Simulation summary

- NiSi (Pnma), additional atom of tungsten, kick-out configuration on an Ni site: r²SCAN Bader charge on W 0.15 e, atomic magnetic moment of tungsten 0 μ_B, relaxation volume 20.7 Å3, shortest tungsten-silicon distance 2.39 Å, shortest tungsten-nickel distance 2.73 Å
- freestanding (110) film of cubic-phase CeO2 (fluorite, space group Fm-3m) with a thickness of 8 cation layers, 1 × 3 O removed and 1 × 2 N added per 42 Å² of each surface: HSE06 on r2SCAN+rVV10 geometries (remark: this method missed its lab check; the k-mesh can miss a band edge) ionisation energy from the bulk band edge (mean of both faces) 5.38 eV
- amorphous In-Ga-Zn oxide (In:Ga:Zn = 3:2:1), In atom (bonded to 6 O; 3.80 Å from the defect) at interstitial H (charge +1; as a hydroxyl; nearest metals Zn at 2.3 Å, Ga at 2.4 Å, In at 2.6 Å, Ga at 3.0 Å and In at 3.0 Å): HSE06 on r2SCAN geometries (remark: such values missed their lab check, which had only other elements; a learned potential made the glass) indium-115 quadrupolar coupling C_Q 373 MHz
- single C atom on a pristine freestanding 1H-MoS2 monolayer, at a site where it displaces an atom of the sheet: r2SCAN+rVV10 (remark: bonds of the sheet break open) distance from the midplane of the sheet 1.24 Å, in-plane offset d_∥ relative to the defect center 1.83 Å, shortest distance between the guest C and the S atoms of the sheet 1.62 Å, shortest distance between the guest C and the Mo atoms of the sheet 2.20 Å
- product complex of the gas-phase protolysis Nb((CH3)3CN)(N(CH3)2)3 + HI → Nb((CH3)3CN)(N(CH3)2)2I + HN(CH3)2, 2S+1 = 1: r2SCAN-D4//ωB97X-D3(BJ) (remark: not checked against measurements) relative enthalpy at 298 K (vs. separated reactants) -152.1 kJ mol⁻¹
- gas-phase ligand exchange TaH3Cp2 + SiH2Cl2 → TaH2Cp2Cl + SiH3Cl: ωB97X-D3(BJ) Ta–H interatomic distance for the bond that reacts in the first reactant 1.77 Å, Ta–H Mayer bond order in the first reactant (reacting bond) 0.92, Ta Hirshfeld charge (first reactant) 0.25 e, d(Si–Cl) of the reacting bond in the second reactant 2.04 Å, MBO(Si–Cl) for the reacting bond in the second reactant 1.18, Hirshfeld charge of the silicon atom in the second reactant 0.35 e
- protonolysis reaction PtF6 + CH3CH(CH3)OH → Pt(CH3CH(CH3)O)F5 + HF in the gas phase: ωB97X-D3(BJ) Pt–F interatomic distance for the bond that reacts in the first reactant 1.82 Å, Pt–F Mayer bond order in the first reactant (reacting bond) 0.93, Pt Hirshfeld charge (first reactant) 1.05 e, d(H–O) of the reacting bond in the second reactant 0.96 Å, MBO(H–O) for the reacting bond in the second reactant 0.98
- clean Re(0001), ordered monolayer of the carboxylic acid C13H26O2 (R-COOH → RCOO* + ½ H2, R = dodecyl): r2SCAN+rVV10 on rev-vdW-DF2 geometries (remark: not checked against measurements; a small difference, which magnifies errors) reaction energy ΔE_r per molecule inserted into the monolayer (from 3.81 to 4.36 molecules/nm², negative if downhill) -2.5 eV, reaction energy ΔE_r per molecule inserted into the monolayer (from 4.36 to 5.08 molecules/nm², negative if downhill) -2.3 eV
- monoclinic HfO2 (P21/c), Ti–Li defect pair (Ti_Hf–Li_i), charge -1, spin 1, about C1 symmetry, nucleus: O with 1 Li at 2.14 Å, 3 Hf at 2.16 to 2.22 Å and 1 Ti at 2.29 Å, 2.29 Å from the atom with the most spin: r2SCAN on HSE06 geometries ¹⁷O nuclear quadrupole coupling e²Qq/h 0.74 MHz, net spin within the atom's Voronoi cell 0.029 electrons
- F segregated at the Σ5 (210)[001] symmetric tilt grain boundary in fcc Au, 1 solute atom per 0.76 nm²: r²SCAN (remark: not checked against measurements) E(solute at its most stable site on either fracture surface) − E(solute on a substitutional site in bulk Au) -1.15 eV
- Ni2Si (Pnma), Co2Si structure with b < a < c, under uniaxial tensile stress in the [100] direction: r²SCAN [010] lateral strain at a longitudinal tensile strain of 6.6% -2.3 %, [010] lateral strain at a longitudinal tensile strain of 6.9% -2.4 %, [010] lateral strain at a longitudinal tensile strain of 7.2% -2.5 %, [010] lateral strain at a longitudinal tensile strain of 7.5% -2.6 %, [010] lateral strain at a longitudinal tensile strain of 10% -3.7 %
- an As dangling bond (backed by one As, one Ga and one In) near the interface of Al2O3 on As-terminated In0.5Ga0.5As(001), 1.4 Å into the In0.5Ga0.5As from interface 2, the lower As-terminated (001) face of In0.5Ga0.5As against Al2O3, total charge 0, reaction: As• + HCl → As-Cl + H: r²SCAN (remark: one path at one site in one model; not checked against measurements) reaction energy from isolated reactants to isolated products 1.85 eV
- clean AlN(10-10), reaction Ga(CH3)3(g) → Ga(CH3)2* + CH3* (dissociative adsorption; Ga(CH3)2 goes to the N atom and CH3 to the Al atom) at two top atoms that face each other across a trough (bare Al and bare N), 1.23 nm² cell: r2SCAN+rVV10 (remark: the saddle covers only a later part of the step; the saddle may be that of another motion) ΔZPE‡ from the initial state of the path -0.02 eV, ZPE correction to the apparent activation barrier, measured from the separated reactants -0.02 eV
- amorphous ternary oxide containing indium and gallium in a mole ratio of 1 to 2, O atom (bonded to 3 In; 3.33 Å from the defect) at interstitial H (charge -1; as a hydroxyl; nearest metals Ga at 2.4 Å, Ga at 2.5 Å, Ga at 2.5 Å, In at 2.9 Å and Ga at 3.2 Å): r²SCAN (remark: not checked against measurements; a learned potential made the glass; metals trap two of the electrons, and in HSE06 such forms are almost never as stable as charge +1; without the cell's charged background, about 0.2 eV higher per unit of positive charge; with the core hole its sign may differ) initial-state chemical shift of the O 1s binding energy from its mean in the defect-free film -0.29 eV, initial-state ΔBE(O 1s) vs. the same atom without the defect -0.19 eV
- amorphous In-Ga oxide (In:Ga = 2:1), Ga atom (neighbours O at 1.91, 1.92, 1.94 and 2.08 Å; H at 1.65 Å; nearest metal In at 3.15 Å; 1.65 Å from the defect) at an O vacancy holding one H (charge -1; as H on metal; the missing O was bonded to 1 In and 2 Ga; nearest metals Ga at 1.8 Å, Ga at 2.0 Å, In at 2.4 Å, Ga at 2.8 Å and In at 3.1 Å): r²SCAN (remark: not checked against measurements; a learned potential made the glass; it may ionize in a larger cell; metals trap two of the electrons, and in HSE06 such forms are almost never as stable as charge +1; without the cell's charged background, about 0.2 eV higher per unit of positive charge; with the core hole its sign may differ) initial-state chemical shift of the Ga 1s binding energy from its mean in the defect-free film -0.04 eV, initial-state ΔBE(Ga 1s) vs. the same atom without the defect 0.30 eV
- amorphous InGaZnO_x (In/Ga/Zn molar ratio 1/4/1), In atom (with a share of the trapped electrons; neighbours O at 2.23, 2.24, 2.28, 2.36 and 2.45 Å; nearest metal Zn at 2.61 Å; 3.31 Å from the defect) at interstitial H (charge -1; as a hydroxyl; nearest metals Ga at 2.3 Å, Ga at 2.5 Å, Ga at 2.5 Å, Ga at 2.9 Å and In at 3.3 Å): HSE06 ΔSCF on r2SCAN geometries (remark: not checked against measurements; a learned potential made the glass; metals trap two of the electrons, and in HSE06 such forms are almost never as stable as charge +1; includes a lasting rearrangement of the glass; without the cell's charged background, about 0.2 eV higher per unit of positive charge) ΔE_B(In 3d) with respect to the pristine-film In average -0.87 eV
- rock salt ZnO with Se on 2.08% of the anion sites, Zn48O47Se supercell, zero stress: PBEsol (remark: not checked against measurements) lattice parameter a 4.291 Å
- low-density amorphous structure of InGaZnO4 at 4.75 grams per cubic centimetre, In atom (bonded to 5 O; 3.94 Å from the defect) at interstitial H (charge -1; as a hydroxyl; nearest metals In at 2.5 Å, Zn at 2.7 Å, Zn at 2.7 Å, In at 3.6 Å and Ga at 3.6 Å): HSE06 on r2SCAN geometries (remark: such values missed their lab check, which had only other elements; a learned potential made the glass; metals trap two of the electrons, and in HSE06 such forms are almost never as stable as charge +1) indium-115 quadrupolar coupling C_Q 102 MHz
- ZnO (space group P6_3mc) doped with 5.9×10²⁰ cm⁻³ of Y replacing 1.39% of the Zn atoms, neutral dopants in a periodic supercell, undoped r2SCAN lattice parameters, without SOC: TASK on r2SCAN geometries (remark: not checked against measurements) band velocity at E_F normalised to the undoped value after correction for band folding by the dopant array 1, Bloch character of the unfolded band at the Fermi energy 98 %, Y-projected weight of the band at E_F 0.7 %, contribution of the replaced host atom to the band at the Fermi surface before doping 0.7 %
- (100) face of MgO with no preadsorbed species, etch step PF3(g) → F (on 2 Mg) + PF2 (on 2 Mg and 1 O), with the surface's Mg-O parted (PF3 breaking its P-F bond), simulation box with 1.41 nm² in-plane area: r2SCAN+rVV10 (remark: the saddle covers only a later part of the step; the saddle may be that of another motion; so low a frequency is only rough) lower limit on the imaginary-mode frequency ν_i at the saddle point 89 cm⁻¹
- Si(OH)F2–OSiH3 + H3O⁺(aq) (Si–O acid hydrolysis, SiO2 cluster model), 1 further explicit water, etchant at 1 mol/L, associative path: LC-ωPBE-D3(BJ)/SMD//B3LYP-D4 (remark: this method missed its lab check; with so few waters the barrier may be far off) overall free-energy barrier ΔG‡ (25 °C, largest climb from the reactants or any earlier minimum) 103.4 kJ mol⁻¹, base-10 logarithm of the per-bond Eyring rate in s⁻¹ at 25 °C and an etchant concentration of 1 mol L⁻¹ -5.3
- an O vacancy near the interface of amorphous SiO2 on β-Ga2O3(-201), 2.9 Å into the β-Ga2O3 from interface 1, total charge 0, reaction: the O vacancy + H2 → 2 H on its cations: r2SCAN+rVV10 (remark: one path at one site in one model; not checked against measurements) initial-state energy relative to the isolated neutral site and gas-phase H2 0.30 eV, E_TS relative to neutral site + H2(g) 0.69 eV, final-state energy relative to the isolated neutral site and gas-phase H2 -0.71 eV
- h-BN (P63/mmc), N–O defect pair (N_B–O_N), at the measured lattice, charge 0, spin 1/2, about Cs symmetry, nucleus: B with 3 N at 1.44 to 1.45 Å, 3.25 Å from the atom with the most spin: HSE06 (remark: in a test radical the isotropic part was over 25% off the all-electron value) isotropic hyperfine parameter a for ¹¹B -0.07 MHz, A_dip(¹¹B) (A∥ = A_iso + 2A_dip) 0.61 MHz
- ligand redistribution Al(CH3)2Cl(g) + BCl3(g) → Al(CH3)Cl2(g) + BCl2CH3(g): PBE0-D3(BJ)//ωB97X-D3(BJ) (remark: not checked against measurements) reaction enthalpy ΔH_r (298 K) -95.1 kJ mol⁻¹
- ordered Mg0.25Zn0.75Se (P-43m), Li substitutional on Zn, chemically ordered alloy: r²SCAN Li–Se nearest-neighbour bond length for charge 0 2.44 Å, off-center distance of the Li dopant, charge state 0 0.17 Å
- SiH3CH3* on Si-terminated C54-TiSi2(111) precovered by Cl* at 10.3 nm⁻², slab area 1.36 × 10⁻¹⁴ cm² per cell: RPBE//rev-vdW-DF2 (remark: the same calculation in rev-vdW-DF2 missed its lab check on clean surfaces; the surface itself rearranges; the layer rearranges into a lower form than its reference; may include a further rebuilding of the surface; it binds differently on the clean surface) change in E_ads with respect to the pristine surface (positive = less strongly bound) -0.03 eV
- amorphous HfO2 on an amorphous InGaZn4O7 substrate, O atom (bonded to 1 In at 2.08 Å and 2 Hf at 2.08 to 2.21 Å; 1.0 Å into the amorphous HfO2 from the interface) in a stack: HSE06 ΔSCF (remark: atoms' shifts narrowly missed their lab check; one small model of the interface) O 1s core-electron binding energy shift (ΔCEBE), with the a-HfO2 interior average set to zero -0.27 eV
- CH3CH2OH on the Ir(111) surface at a hexafluoroacetylacetonate precoverage of 1.9 nm⁻², 1.61 nm² cell, hfac: hexafluoroacetylacetonate: r2SCAN+rVV10//rev-vdW-DF2 (remark: the same calculation in rev-vdW-DF2 missed its lab check on clean surfaces) adsorption energy E_ads (negative = bound) -1.44 eV
- EtOH adsorbed on bare tetragonal SrTiO3(001), TiO2-ended, molecular adsorption, coverage 0.83 nm⁻²: r2SCAN+rVV10 (remark: the real surface's reconstruction is left out) min. d(O–Ti), adsorbate O to surface Ti 2.15 Å, shortest hydrogen bond (O-H···O), adsorbate H to acceptor 1.90 Å, largest change in d(C–O) from the free to the adsorbed molecule 0.021 Å, largest change in d(O–H) from the free to the adsorbed molecule 0.021 Å
- α-SnO, Y substitutional on Sn, q = +1: r²SCAN (remark: such values missed their lab check, which had only other elements) Sn 3d binding-energy shift from the defect-free crystal in the initial-state approximation (average of 4 atoms 3.5 Å from the defect center) 0.17 eV, Sn 3d binding-energy shift from the defect-free crystal in the initial-state approximation (average of 4 atoms 3.8 Å from the defect center) 0.34 eV, Sn 3d binding-energy shift from the defect-free crystal in the initial-state approximation (average of 3 atoms 3.9 Å from the defect center) 0.13 eV
- borophosphosilicate glass (BPSG) with 3 B and 2 P atoms per 14 Si atoms (Si28B6P4O75 cell), reaction B-O + H2S → B-SH + H-O of one molecule with one B-O bond, one representative 1.38 Å B–O bond in a 142° B–O–P linkage, with 3 O ligands on the attacked B and 1 B and 1 P on the leaving O: r2SCAN on r2SCAN+rVV10 geometries (remark: the same calculation in r2SCAN+rVV10 missed its lab check on reaction energies; the glass is a bond-switching model) reaction energy relative to the gas-phase molecule and the pristine glass (negative = exothermic) 1.18 eV
- aqueous conversion of [Ti(H2PO4)(H2O)5]²⁺ (octahedral, doublet, ligand bound by 1 phosphoryl O, protonated at phosphoryl O ×2) to [Ti(H2PO4)(H2O)6]²⁺ (pentagonal bipyramidal, doublet, ligand bound by 1 phosphoryl O, protonated at phosphoryl O ×2), balanced by liquid water; ligand, in any protonation state: phosphate: r2SCAN-D4/SMD//B3LYP-D4 with no outer waters (remark: not checked against measurements) ΔG°(25 °C) 16.0 kJ mol⁻¹